Computed values

TiI4 adsorbed on a full inhibitor layer of (dimethylamino)trimethylsilane (bound by SiMe3(NMe2) + H* → SiC3H9* + C2H7N; 0.7 per nm²) on methylated a-SiO2 slab modeling SiOCH, bearing 2.8 Si-CH3 groups and 1.4 OH groups per nm² (simulation cell cross-section 1.45 nm²) was studied in transition-state theory on HSE06-D3(BJ)//r2SCAN+rVV10 (remark: not checked against measurements; one patch of a glass that a learned potential made; the slab may have a lower form; with estimated vibrations), where its log10 of the rate constant of molecular desorption in s⁻¹ (250 °C) equals 9.5, its log10 of the rate constant of molecular desorption in s⁻¹ (400 °C) equals 11.3 and its log10 of the rate constant of molecular desorption in s⁻¹ (550 °C) equals 12.4.